Computed values

Task: estimate the HSE result for the (11-20) surface of CsPbTlCl6 in P312 (7.2 Å film).
Answer: calculated minimum direct band gap 3.661 eV

Task: estimate the HSE result for the (100) surface of MgGaAs in C2 (3.7 Å film).
Answer: calculated minimum direct band gap 0.197 eV

Q: What does r²SCAN give for NbMnCoGa in F-43m?
A: The calculated minimum direct band gap is 0.292 eV.

Task: estimate the HSE result for a (100)-oriented RbAgI2 surface in I-4m2 (6.7 Å film) (remark: doubtful: the cell's symmetry or starting geometry may have kept it from a lower structure).
Answer: calculated minimum direct band gap 2.878 eV

Task: estimate the vdW-DF2 result for a (110)-oriented Ga2GeTe surface in I-42d (16.8 Å film).
Answer: calculated minimum direct band gap 0.384 eV

Task: estimate the HISS result for a (100)-oriented Al6P5Sb surface in C2 (11.8 Å film).
Answer: calculated minimum direct band gap 1.820 eV

Task: estimate the DFT-LDA result for a (11-20)-oriented ordered In0.2Al0.8As0.2Sb0.8 surface in R3m (8.7 Å film).
Answer: calculated minimum direct band gap 1.228 eV

Task: estimate the HSE result for a (100)-oriented ScGeSe surface in P4/nmm (7.3 Å film).
Answer: calculated minimum direct band gap 0.688 eV

Q: What does HSE03 give for KPbBi in P6_3mc?
A: The calculated minimum direct band gap is 0.529 eV.

Q: What does HSE06+D3 give for a sheet of ZrOTe in P4/nmm (2 layers)?
A: The calculated minimum direct band gap is 1.613 eV and the directional harmonic mean hole mass ⟨1/m_h*⟩⁻¹ is 0.303 m₀.

Task: estimate the HSE result for a thin (001)-oriented layer of MgAs2 (about 8 Å thick, with P for the outermost As).
Answer: calculated minimum direct band gap 1.771 eV

Q: What does r2SCAN+D3(BJ) give for an ultrathin sheet of ordered SnS0.5Se1.5 in R-3m (2 layers)?
A: The calculated minimum direct band gap is 0.974 eV.

Task: estimate the HSE result for a (010)-oriented ordered Cd0.4Hg0.6S0.2Te0.8 surface in Cm (6.8 Å film).
Answer: calculated minimum direct band gap 1.761 eV

Task: estimate the GGA-PBEsol result for a (11-20)-oriented ordered Si0.5Sn0.5 surface in P6_3mc (4.2 Å film, hydrogen-capped).
Answer: calculated minimum direct band gap 2.909 eV

Task: estimate the HSE06+D3 result for Hf3S3Se2Te in R3.
Answer: calculated minimum direct band gap 2.026 eV

Q: What does N12 give for Na2TiTeO6 in R-3?
A: The calculated minimum direct band gap is 2.107 eV.